{"formula": "CuPdSr₃", "sg": "P2₁/m, monoclinic", "case": "(010) surface plane, slab thickness = 8.3 Å", "xc": "r2SCAN", "surface formation energy [J m-2]": 0.7}
{"formula": "LiH₂AsOF₆", "sg": "Imma, orthorhombic", "case": "neutral F-site vacancy (VF) (site 1 of 2), 44 atoms/cell", "xc": "OFR2", "total spin magnetic moment of the cell [Bohr magnetons]": 1}
{"formula": "YFeCo3B", "sg": "P6/mmm", "case": "C substituting for B, 1 in 6", "xc": "PBEsol", "N(E) within ~0.4 eV of EF [states/eV per atom]": 0.895, "spin polarisation near the Fermi level [%]": -27.71, "total spin magnetic moment of the cell [Bohr magnetons]": 24.65, "largest single-site spin moment (m_max) [Bohr magnetons]": 2.550}
{"formula": "InPd₂RuMg₃Ge₂", "sg": "Amm2, orthorhombic", "xc": "HSE06", "compression modulus [GPa]": 105}
{"formula": "MoV₃", "sg": "Cmcm, orthorhombic", "case": "(010) surface plane, slab thickness = 4.2 Å", "xc": "r2SCAN", "N(E) within ~0.2 eV of EF [states/eV per atom]": 1.526}
{"formula": "AlCuCr", "sg": "P4/nmm, tetragonal", "xc": "PBEsol", "lowest ω_opt(Γ) (< 0 if imaginary) [cm^-1]": 146.9}
{"formula": "Al₂RhNb", "case": "(110) film, thickness t ≈ 8 Å (ordered-cell indices), Co substitution at the outermost Al sites", "xc": "r2SCAN", "net spin moment [μ_B/atom]": 0.6}
{"formula": "Mg2Ag3PdZn2", "sg": "Fmmm", "xc": "r2SCAN", "N(E) within ~0.4 eV of EF [states/eV per atom]": 0.289, "highest Gamma-point phonon wavenumber of the calculated cell [cm^-1]": 276.0}
{"formula": "Bi₂GaY₆", "sg": "P6̄2m, hexagonal", "case": "neutral Y-site vacancy (VY) (12-fold site), 27-atom supercell, referenced to the pure elements", "xc": "PBEsol", "ΔEf [eV]": 1.7}
{"formula": "Cr₃V₅", "case": "(110) film, roughly 8 angstroms thick", "xc": "r2SCAN", "E_vac − EF [eV]": 4.8}
{"formula": "PdRh₂Ru", "sg": "R3̄m, rhombohedral", "case": "(112̄0) surface plane, slab thickness = 8.0 Å", "xc": "HSE12", "E_vac − EF [eV]": 4.3}
{"formula": "ZnCo₄Hf₅", "sg": "P4/mmm, tetragonal", "case": "(110) surface plane, slab thickness = 8.9 Å", "xc": "r2SCAN", "N(E) within ~0.2 eV of EF [states/eV per atom]": 0.583, "spin polarisation near the Fermi level [%]": 15.21, "largest single-site spin moment (m_max) [Bohr magnetons]": 1.459}
{"formula": "Co₃C₂Se₂O₁₀", "sg": "C2/m, monoclinic", "xc": "GW (G₀W₀@r2SCAN)", "calculated largest eigenvalue gap in the neighborhood of the Fermi level [eV]": 3.071, "calculated HOMO-LUMO gap [eV]": 3.071}
{"formula": "Al₂NiTi", "sg": "P3m1, trigonal", "xc": "vdW-DF-cx", "N(E) within ~0.2 eV of EF [states/eV per atom]": 0.523, "Fermi velocity averaged over the Fermi surface [10⁵ m/s]": 2.065}
{"formula": "Pd₁₂Ti₃Y", "sg": "P4/mmm, tetragonal", "case": "neutral B at an interstitial site (Bᵢ), 32 atoms/cell", "xc": "r2SCAN", "N(E) within ~0.4 eV of EF [states/eV per atom]": 0.863}
{"formula": "GaHf₄AsN₂", "sg": "P6̄m2, hexagonal", "xc": "PBEsol", "remark": "without LO-TO splitting", "top zone-centre optical mode [cm^-1]": 517}
{"formula": "chalcopyrite CdGeAs2", "sg": "I-42d", "case": "Ga substituting for Ge, 1 in 8", "xc": "r2SCAN", "substitution energy E_sub [eV]": -0.1}
{"formula": "Ga₅InMg₆", "sg": "C2/m, monoclinic", "xc": "HSE12s", "N(E) within ~0.4 eV of EF [states/eV per atom]": 0.307}
{"formula": "Au₂Ni₇", "sg": "P3̄1m, trigonal", "case": "neutral Ni-site vacancy (VNi) (next to 6 Au and 6 Ni), 27 atoms/cell", "xc": "PBEsol+DMFT", "largest local d moment surviving at long times in the paramagnet [Bohr magnetons]": 0.451, "maximum short-time (τ = 0) d-shell moment [Bohr magnetons]": 1.043}
{"formula": "plutonium(III) oxysulfide (Pu₂O₂S)", "sg": "P3̄m1, trigonal", "xc": "r2SCAN", "net spin moment [μ_B/atom]": 2.0}
{"formula": "BaSb₂P", "sg": "C2/m, monoclinic", "xc": "HSE06", "calculated largest eigenvalue gap in the neighborhood of the Fermi level [eV]": 0.327, "calculated HOMO-LUMO gap [eV]": 0.327}
{"formula": "TaRb₂Cl₆", "sg": "Fm3̄m, cubic", "case": "(111) surface plane, slab thickness = 5.7 Å", "xc": "PBEsol", "E_vac − EF [eV]": 3.4}
{"formula": "tetragonal gadolinium orthoniobate", "case": "(101) surface plane, slab thickness = 14.2 Å", "xc": "HSE06", "largest single-site spin moment (m_max) [Bohr magnetons]": 6.946}
{"formula": "MgYPd", "sg": "P-62m", "xc": "r2SCAN+D3(BJ)-ATM", "formation energy from the elements [eV atom⁻¹]": -0.7}